{"compound": "orthorhombic BaSi2", "space_group": "#62", "system": "neutral Ba monovacancy (V_Ba) (9-fold site), 24-atom cell", "method": "WC", "remark": "doubtful", "cell spin magnetic moment [Bohr magnetons]": 0.047}
{"compound": "intermetallic Pt3Ga7", "space_group": "#229", "system": "neutral interstitial Pt (Pt_i), 40-atom cell", "method": "PBEsol", "density of states N(E) averaged over approximately EF ± 0.4 eV [states/eV per atom]": 0.263}
{"compound": "Y2Re4SiGeC2", "space_group": "#38", "method": "TPSS", "density of states N(E) averaged over approximately EF ± 0.4 eV [states/eV per atom]": 0.506}
{"compound": "hafnium vanadium boride HfVB2", "space_group": "#31", "method": "PBEsol", "mean atomic volume [Å³/atom]": 10.8}
{"compound": "tungsten molybdenum silicide W2MoSi6", "space_group": "#21", "system": "(001) face, 19.8 Å film", "method": "PET-OMAD-S (machine-learned potential)", "surface energy [J/m2]": 1.89}
{"compound": "SnGeSeTe (11-20) surface", "space_group": "#160", "system": "6.3 Å film", "method": "HSE06@PBE", "IP [eV]": 4.72}
{"compound": "barium lithium osmium oxide Ba2LiOsO6", "space_group": "#225", "system": "Sb on the Os site (Sb_Os), 1 in 4", "method": "LDA", "unit-cell edge length a [Å]": 8.022, "⟨dNN⟩ (dopant site, 6-fold coordination) [Å]": 1.997, "volumetric strain based on volume per atom [%]": 1.619}
{"compound": "rhombohedral NaNbO3 (11-20) surface", "space_group": "#161", "system": "11.0 Å film", "method": "PBE", "electron affinity (EA) [eV]": 3.93}
{"compound": "β-Ga2O3 (100) surface", "space_group": "#12", "system": "6.0 Å film", "method": "PBE", "calculated lowest direct band-gap energy E_dir [eV]": 2.209, "observed": "bulk Ga2O3 (β, C2/m): smallest direct gap 4.9 eV (ARPES)"}
{"compound": "SnPbGe6Te8", "space_group": "Cm", "method": "revPBE", "remark": "doubtful", "electron effective mass m* [m_e]": 0.25}
{"compound": "Si4C3Ge", "space_group": "P-43m", "system": "neutral Si interstitial, 64-atom cell, from the pure elements", "method": "PBE+D3", "remark": "doubtful: it includes the strain energy of another functional's geometry", "formation enthalpy [eV]": 2.41}
{"compound": "ordered AlP0.375As0.625", "space_group": "#8", "system": "neutral antisite As on the P sublattice (As_P) (site 2 of 3), 32-atom cell, from the pure elements", "method": "PBE+D3(BJ)", "remark": "doubtful: it includes the strain energy of another functional's geometry", "formation enthalpy [eV]": 0.21}